r2SCAN predicts that Cu2MnSiSe4 in I-42m has a lowest zone-center optical phonon frequency (negative if imaginary) of 56.50 1/cm.
HSE06 predicts that Ba3Sb2O8 in R-3m (+2.4% biaxial strain parallel to (0001), zero out-of-plane strain) has a lowest zone-center optical phonon frequency (negative if imaginary) of -58.06 1/cm.
r²SCAN+D3(BJ) predicts that InSb3SeTe5 in R3m (lattice fixed to that of BiSb3SeTe5) has a lowest zone-center optical phonon frequency (negative if imaginary) of 11.30 1/cm.
PBEsol predicts that P3O4Br in P4/mmm has a lowest zone-center optical phonon frequency (negative if imaginary) of -395.0 1/cm, a R at 589 nm of 40.03 %, a refractive index at a wavelength of 589 nm of 4.117, an optical extinction coefficient at a wavelength of 589 nm of 1.129, a refractive index at a wavelength of 193 nm of 1.817 and an optical extinction coefficient at a wavelength of 193 nm of 2.143.
PET-OMat-S (machine-learned potential) predicts that MgGdPtGe2 in I-4m2 has a lowest zone-center optical phonon frequency (negative if imaginary) of 61.49 1/cm.
SevenNet-0 (machine-learned potential) predicts that RuNiRh in I4mm has a lowest zone-center optical phonon frequency (negative if imaginary) of 100.0 1/cm.
MACE-MPA-0+D3(BJ) (machine-learned potential) gives Ba3NiO4 in R-3c (uniaxial strain ε = +2.4% along [11-20]) a lowest zone-center optical phonon frequency (negative if imaginary) of 52.31 1/cm.
MACE-MPA-0 (machine-learned potential) predicts that Cd2HgZnS4 in P3m1 has a lowest zone-center optical phonon frequency (negative if imaginary) of 25.42 1/cm.
CAM-B3LYP+SOC predicts that ordered Ba0.25Ca0.75O in P4/mmm has a lowest zone-center optical phonon frequency (negative if imaginary) of -165.9 1/cm.
SevenNet-l3i5 (machine-learned potential) predicts that PdGa2F6 in Fm-3m has a lowest zone-center optical phonon frequency (negative if imaginary) of -156.7 1/cm.
PBEsol gives Mg2AuN in R3m a lowest zone-center optical phonon frequency (negative if imaginary) of 81.93 1/cm.
r2SCAN predicts that NaY2AgSe4 in P2/m (at 3 GPa) has a lowest zone-center optical phonon frequency (negative if imaginary) of 34.59 1/cm, an average high-frequency dielectric constant of 6.718 and a direction-averaged n(0) of 2.592.
PBEsol predicts that Na6OPo2 in P-3m1 has a lowest zone-center optical phonon frequency (negative if imaginary) of 57.49 1/cm.
LDA gives Cs2AsF5 in I4mm a lowest zone-center optical phonon frequency (negative if imaginary) of 49.72 1/cm, an average high-frequency dielectric constant of 2.406, a direction-averaged n(0) of 1.551 and a double refraction (ne − no) of -0.032.
rev-vdW-DF2 predicts that PbSTe in P63mc has a lowest zone-center optical phonon frequency (negative if imaginary) of -46.39 1/cm.
MACE-MPA-0 (machine-learned potential) predicts that CdS in R3m (+1.5% biaxial strain in the (0001) plane) has a lowest zone-center optical phonon frequency (negative if imaginary) of 28.18 1/cm.
PBEsol predicts that LaTaAs2 in R-3m has a lowest zone-center optical phonon frequency (negative if imaginary) of 96.50 1/cm.
PBEsol gives RbSnAs in P3m1 a lowest zone-center optical phonon frequency (negative if imaginary) of 66.80 1/cm.
r2SCAN predicts that ordered Ba0.5Ca0.5Mo2O4 in Amm2 has a lowest zone-center optical phonon frequency (negative if imaginary) of 85.02 1/cm.
r2SCAN predicts that PdCuMg2 in P4/mmm has a lowest zone-center optical phonon frequency (negative if imaginary) of 52.80 1/cm.
HSE06 gives ScAuZnAl in F-43m a lowest zone-center optical phonon frequency (negative if imaginary) of 104.0 1/cm.
PBEsol predicts that In3GaBi4 in P-43m has a lowest zone-center optical phonon frequency (negative if imaginary) of 18.37 1/cm.
PBEsol gives Pd3PtIn4 in Pm a lowest zone-center optical phonon frequency (negative if imaginary) of 63.19 1/cm.
HSE06 predicts that Lu3AgO6 in P-1 has a lowest zone-center optical phonon frequency (negative if imaginary) of 94.20 1/cm.
r2SCAN gives Ca2Cu2In in Immm a lowest zone-center optical phonon frequency (negative if imaginary) of 90.33 1/cm.
PBEsol gives BaLaCu4 in P6/mmm a lowest zone-center optical phonon frequency (negative if imaginary) of 54.99 1/cm, a phonon-limited basal-plane resistivity at 300 K of 23.47 micro-ohm cm, a phonon-limited resistivity along the c axis at 300 K of 71.92 micro-ohm cm, an electron-phonon coupling strength λ of 0.406 and an electronic mean free path ℓ at 300 K of 5.648 nm.
HSE06 gives MoTiAl2 in P4/mmm (remark: doubtful: differences from other cells or methods may come from unequal k-meshes, smearings or other settings) a lowest zone-center optical phonon frequency (negative if imaginary) of 215.7 1/cm.
HSE06 predicts that Al3B2As5 in R3m (+1.2% biaxial strain in the (10-10) plane) has a lowest zone-center optical phonon frequency (negative if imaginary) of 56.76 1/cm.
SevenNet-l3i5 (machine-learned potential) gives B4PAsSb2 in I-42m a lowest zone-center optical phonon frequency (negative if imaginary) of 147.2 1/cm.
PBEsol gives HfTaNbC3 in Imm2 (uniaxial strain ε = -0.5% along [100]) a lowest zone-center optical phonon frequency (negative if imaginary) of 142.3 1/cm.
PET-OMat-S (machine-learned potential) predicts that TaHfWMo in P4mm has a lowest zone-center optical phonon frequency (negative if imaginary) of 93.50 1/cm.
HSEsol gives Y2SiS in P4/mmm (lattice fixed to that of Y2SiSe) a lowest zone-center optical phonon frequency (negative if imaginary) of 108.1 1/cm.